| crystal | case | theory | remark | lowest harmonic frequency in the band [cm^-1] | harmonic wavenumber of the highest mode in the band [cm^-1] |
|---|---|---|---|---|---|
| siloxane-terminated α-quartz SiO2(0001) | band of the rock of CH3 bonded to C (mixed with the C-C stretch of CH3 bonded to C; the higher in wavenumber of 2 such; 4 modes per cell) at the reacting site after the step Hf(NEtMe)4 → Hf(NEtMe)3* + NEtMe*, 1.4 nm² per periodic cell | r2SCAN+rVV10 | such values missed their lab check in r2SCAN+rVV10; the product may have lower forms | 1067 | 1099 |